{"formula": "MnIn₂Cr₂S₆", "sg": "C2/m", "xc": "r2SCAN", "absolute value of the nuclear quadrupole coupling constant of indium [MHz]": 57.9, "highest In NQR frequency [MHz]": 9.54, "principal EFG component Vzz at the Cr site [×10²¹ V/m²]": 0.45, "(Vxx − Vyy)/Vzz at the Cr site": 0.36, "absolute value of the nuclear quadrupole coupling constant of chromium [MHz]": 1.64, "highest Cr NQR frequency [MHz]": 0.838}
{"formula": "C₁₄H₁₈BrClN₂", "sg": "P-1", "xc": "r2SCAN+rVV10", "absolute value of the nuclear quadrupole coupling constant of chlorine [MHz]": 4.74, "highest Cl NQR frequency [MHz]": 2.45}